Calculated properties

[PBEsol on HSE06 geometries] sapphire (Al₂O₃), F replacing O next to an O vacancy defect, spin-1/2 center with charge 0 and roughly C1 symmetry: net spin magnetization summed over all Al sites = 0.67 electrons, net spin magnetization summed over all F sites = 0.09 electrons, net spin magnetization summed over all O sites = 0.24 electrons
[HSE] AlN, O replacing N next to an Al vacancy defect, 0 charge state, spin-1, near-Cs symmetry: net spin magnetization summed over all Al sites = 0.01 electrons, net spin magnetization summed over all N sites = 1.99 electrons, net spin magnetization summed over all O sites = 0.00 electrons